DFT results

Calculations on electrons in Ho3AlC (Pm-3m) with r2SCAN with spin–orbit coupling (remark: The undoped crystal's own electrons and holes change the coefficient by 10 μV/K or more up to 10²⁰ per cm³ at 300 K, up to 10²⁰ at 600 K and up to 10²¹ at 900 K, and the second set's often at heavier doping and lower temperature too. Those values hang on the overlap, and on giving electrons and holes the same relaxation time. r2SCAN can close a real gap. In the DFT code and without spin-orbit coupling, HSE06 gives these bands no gap) yield a Seebeck coefficient S at room temperature and doping concentration 1e+18 cm⁻³ of -32 uV/K, a Seebeck coefficient S at room temperature and doping concentration 1e+19 cm⁻³ of -34 uV/K, a Seebeck coefficient S at room temperature and doping concentration 1e+20 cm⁻³ of -49 uV/K and a Seebeck coefficient S at room temperature and doping concentration 1e+21 cm⁻³ of -36 uV/K.
Calculations on holes in GeAsTe3 (P-31m) with r2SCAN with spin–orbit coupling (remark: The undoped crystal's own electrons and holes change the coefficient by 10 μV/K or more up to 10¹⁹ per cm³ at 600 K and up to 10²⁰ at 900 K, and the second set's often at heavier doping and lower temperature too. Those values, of which some even have their sign reversed, hang on the gap, and on giving electrons and holes the same relaxation time. r2SCAN usually makes a gap too narrow. HSE06 gives these bands a gap of 0.53 eV) yield a Seebeck coefficient S at room temperature and doping concentration 1e+18 cm⁻³ of 543 uV/K, a Seebeck coefficient S at room temperature and doping concentration 1e+19 cm⁻³ of 346 uV/K, a Seebeck coefficient S at room temperature and doping concentration 1e+20 cm⁻³ of 155 uV/K and a Seebeck coefficient S at room temperature and doping concentration 1e+21 cm⁻³ of 34 uV/K.